1. O interstitial near the Ge(001) interface with Al2O3, 1.5 Å into the Ge from interface 2, the lower (001) face of Ge against Al2O3, bonded to 2 Ge at charge 0, bonded to 1 Al + 2 Ge at charge -2: DFT-r2SCAN (remark: one site in one model; one charge is only metastable; not converged with the cell's size; the same calculation in HSE06 missed its lab check) E(0/-1) − EV, with EV of Ge 0.94 eV, E(0/-2) − EV, with EV of Ge 0.65 eV, E(-1/-2) − EV, with EV of Ge 0.36 eV
2. H interstitial near the Ge(110) interface with GeO2, d = 7.7 Å into Ge from interface 1, 2-fold Ge coordination for q = +1, 1-fold for q = -1: TASK (remark: one site in one model; its depth differs with its charge; the same calculation in HSE06 missed its lab check) E(+1/-1) − EV, with EV of Ge 0.27 eV